Computed values

formula, case, theory, remark, "log₁₀(r(oxidised W)/r(HfO2)), T = 150 °C", "log₁₀(r(oxidised W)/r(HfO2)), T = 250 °C", "log₁₀(r(oxidised W)/r(HfO2)), T = 350 °C"
"a-WO3 (4.1 OH/nm², model of W native oxide) vs. a-HfO2 (6.7 OH/nm²)", "initial uptake of tetrakis(dimethylamido)hafnium after the inhibitor bis(dimethylamino)dimethylsilane (100 Pa; a layer with a one-molecule gap in each cell wherever it stays), P_prec = 10 Pa", transition-state theory on r2SCAN+rVV10 (no better than guessing on published processes), "this method missed its lab check on sticking probabilities; first steps on ideal surfaces, not a film's selectivity; one patch of a glass that a learned potential made; this approach missed its lab check on selectivity; uptake on HfO2 may be too high; uptake on oxidised W may be too low", -7.4, -7.5, -7.6